Calculated properties

amorphous Sc0.9Mg0.1O1.45 on top of GaN was studied in dielectric-dependent PBE0 (remark: a learned potential made the glass), where its computed dielectric film band gap (Eg) equals 5.97 eV.
a Fm-3m Ir2P(110)/Pm-3m RbCaF3(110) stack, fit 2 was studied in r²SCAN+rVV10, where its shortest nearest-neighbor distance across the interface equals 2.18 angstrom and its interface dipole (ID) equals 0.786 eV.
Within r²SCAN+rVV10 with HSE06 band edges, a Fm-3m KCl(100)/P-3m1 SnS2(0001) stack is found to have a valence band lineup (film measured from the substrate) of 0.0874 eV and a conduction band lineup (film measured from the substrate) of 4.40 eV.
a P-4m2 CdZnTe2(100) [zincblende (110)]/I4/mmm Ca4Bi2O(001) stack was studied in r²SCAN+rVV10 with HSE06 band edges, where its valence band lineup (film measured from the substrate) equals -1.07 eV and its conduction band lineup (film measured from the substrate) equals -0.465 eV.